DFT results

When Pd3PtSb2 (space group Cmc21) is calculated with DFT-HSE06, the computed SOC-corrected band gap is 0.00 eV.
When Y2Ta3Ge4 (space group P21/c) is calculated with DFT-r2SCAN, the computed SOC-corrected band gap is 0.00 eV.
We ran DFT-r2SCAN on Na5WO6 (space group C2/m) and found that its computed SOC-corrected band gap is 0.00 eV.
We ran DFT-r2SCAN on NiAu4Sn10 (space group R-3m) and found that its computed SOC-corrected band gap is 0.00 eV.